In2TlKBr4 (No. 10) | r²SCAN+rVV10 | conduction-band density-of-states effective mass: 0.48 m0 | effective density of states at the conduction band edge at 300 K: 8.3e+18 cm^-3 | spacing of the two lowest CBs: 0.23 eV | mh: 0.37 m0 | DOS effective mass m*_DOS (holes): 0.53 m0 | effective density of states at the valence band edge at 300 K: 9.8e+18 cm^-3
NbI4 (Cmc21) | r²SCAN+rVV10 | conduction-band density-of-states effective mass: 2.5 m0 | effective density of states at the conduction band edge at 300 K: 9.9e+19 cm^-3 | spacing of the two lowest CBs: 0.00 eV | mh: 1.0 m0 | DOS effective mass m*_DOS (holes): 2.8 m0 | effective density of states at the valence band edge at 300 K: 1.2e+20 cm^-3
NpBrCl2 (No. 9) | r²SCAN+rVV10 | conduction-band density-of-states effective mass: 12 m0 | effective density of states at the conduction band edge at 300 K: 1.1e+21 cm^-3 | energy difference from the first conduction band to the next with the same spin: 0.00 eV | energy distance to the bottom of the conduction band of opposite spin: 0.79 eV | mh: 4.4 m0 | DOS effective mass m*_DOS (holes): 3.1 m0
CaSiP2 (No. 92) | r²SCAN | conduction-band density-of-states effective mass: 0.40 m0 | effective density of states at the conduction band edge at 300 K: 6.3e+18 cm^-3 | spacing of the two lowest CBs: 0.00 eV | mh: 1.5 m0 | DOS effective mass m*_DOS (holes): 1.9 m0 | effective density of states at the valence band edge at 300 K: 6.3e+19 cm^-3
CeSrAsP (No. 160) | r²SCAN+rVV10 | conduction-band density-of-states effective mass: 20 m0 | effective density of states at the conduction band edge at 300 K: 2.3e+21 cm^-3 | spacing of the two lowest CBs: 0.05 eV | mh: 1.3 m0 | DOS effective mass m*_DOS (holes): 2.1 m0 | effective density of states at the valence band edge at 300 K: 7.9e+19 cm^-3
HgK2Cs2As2 (No. 166) | r²SCAN+rVV10 | conduction-band density-of-states effective mass: 0.32 m0 | effective density of states at the conduction band edge at 300 K: 4.5e+18 cm^-3 | spacing of the two lowest CBs: 1.42 eV | mh: 1.5 m0 | DOS effective mass m*_DOS (holes): 3.4 m0 | effective density of states at the valence band edge at 300 K: 1.6e+20 cm^-3
Sr3Ca5Mn5Ti3O24 (P1) | r²SCAN+U | conduction-band density-of-states effective mass: 1.3 m0 | effective density of states at the conduction band edge at 300 K: 3.6e+19 cm^-3 | energy difference from the first conduction band to the next with the same spin: 0.01 eV | mh: 4.4 m0 | DOS effective mass m*_DOS (holes): 6.6 m0 | effective density of states at the valence band edge at 300 K: 4.2e+20 cm^-3
WMnRa2O6 (No. 225) | r²SCAN+U | conduction-band density-of-states effective mass: 3.2 m0 | effective density of states at the conduction band edge at 300 K: 1.4e+20 cm^-3 | energy difference from the first conduction band to the next with the same spin: 0.31 eV | mh: 8.1 m0 | DOS effective mass m*_DOS (holes): 18 m0 | effective density of states at the valence band edge at 300 K: 1.8e+21 cm^-3